Calculated properties

SevenNet-0+D3(BJ) (machine-learned potential) run on beta-trisilicon tetranitride (0001) surface, 5.8 Å film finished: surface energy = 3.02 J/m2 [experiment: Si3N4 (phase not stated): mean surface energy = 1.8 J/m² (clean powder surface)]
PBE run on PbGe (F-43m), (110) surface, 11.4 Å film finished: surface energy = 0.49 J/m2
PBE run on strontium zirconium oxide (100) surface (Pnma, #62), 8.8 Å film finished: surface energy = 1.10 J/m2
SCAN run on BiBaO2Br (100) surface (I4mm, #107), 8.1 Å film (remark: doubtful: it includes the strain energy of another functional's geometry) finished: surface energy = 0.63 J/m2
PBE run on TiHfGe2Si2 (100) surface (C2, #5), 6.6 Å film finished: surface energy = 1.54 J/m2
PBE run on RhTi (11-20) surface (P-6m2, #187), 5.7 Å film (remark: doubtful: it includes the strain energy of another functional's geometry) finished: surface energy = 1.63 J/m2
PBE run on MnNb2 (0001) surface (P-3m1, #164), 8.5 Å film (remark: doubtful) finished: surface energy = 2.18 J/m2
PBE run on NiAuSn2 (P-3m1), (11-20) surface, 8.4 Å film finished: surface energy = 0.86 J/m2
PBE run on chalcopyrite CdSiAs2 (I-42d), (110) surface, 8.5 Å film finished: surface energy = 0.50 J/m2
rev-vdW-DF2 run on AuCa3 (100) surface (Pnma, #62), 11.7 Å film (remark: doubtful: it includes the strain energy of another functional's geometry) finished: surface energy = 0.71 J/m2
revTPSS run on Sn2GeSeTe2 (P3m1), (11-20) surface, 4.3 Å film (remark: doubtful: it includes the strain energy of another functional's geometry) finished: surface energy = 0.20 J/m2
r2SCAN run on ZnCd2MgS2O2 (110) surface (Amm2, #38), 5.2 Å film (remark: doubtful: it includes the strain energy of another functional's geometry) finished: surface energy = 0.79 J/m2